Calculated properties

r²SCAN gives Ce₃Pb₂Sn₅ (Cmmm, orthorhombic) an average net Bader charge per Ce atom of 1.32 e, an average net Bader charge per Pb atom of -0.39 e and an average net Bader charge per Sn atom of -0.64 e.
r²SCAN predicts that YNi₂Ge₂ (P4/nmm, tetragonal) has a minimum nickel–germanium bond distance d_min of 2.34 angstrom and a minimum yttrium–germanium bond distance d_min of 3.08 angstrom.
r²SCAN gives ordered YSn₀.₅Si₀.₅ (P2₁/m, monoclinic) an occupation n_4d per Y atom of 2.2, a band center ε_4d − EF of occupied Y states of -2.01 eV, an occupation n_5s per Sn atom of 1.3, a band center ε_5s − EF of occupied Sn states of -7.86 eV, an occupation n_5p per Sn atom of 2.9 and a band center ε_5p − EF of occupied Sn states of -2.72 eV.
r²SCAN gives Cs2Ti6O13 (C2/m) a principal component of the electric field gradient at the cesium site of 12.8 ×10²¹ V/m², an EFG asymmetry (Cs) of 0.70, an abs(CQ) for Cs of 1.06 MHz and a highest NQR transition frequency for Cs of 0.216 MHz.
r2SCAN+rVV10 gives AgPtH₂Cl₈ (C2/m, monoclinic) a minimum hydrogen–chlorine bond distance d_min of 1.32 angstrom, a minimum platinum–chlorine bond distance d_min of 2.33 angstrom and a minimum silver–chlorine bond distance d_min of 2.48 angstrom.
r2SCAN+rVV10 predicts that RbIn₂Sn₂Cl₇ (Imm2, orthorhombic) has a calculated energy band gap of 1.97 eV.
r2SCAN+U+rVV10 shifted to the HSE06 gap predicts that Na₂Cr₃Cl₈ (C2/m, monoclinic) has a n∞ of 1.72, a clamped-ion dielectric permittivity ε(∞) of 2.95, an optical constant n at 589 nm of 1.74, a long-wavelength Δn of 0.067, a double refraction for 589 nm light of 0.072 and a Vd of 39.
HSE06 gives Sr₄BiSbN (Cmcm, orthorhombic) a calculated energy band gap of 0.00 eV.